Calculated properties

[DFT (r2SCAN)] rutile SnO2, Ga on the Sn site, charge -1 (remark: such values missed their lab check, which had only other elements): initial-state EB(defective) − EB(pristine) for Sn 3d, averaged over 2 atoms 3.1 Å from the defect center = -0.44 eV, initial-state EB(defective) − EB(pristine) for Sn 3d, averaged over 3 atoms 3.7 Å from the defect center = -0.34 eV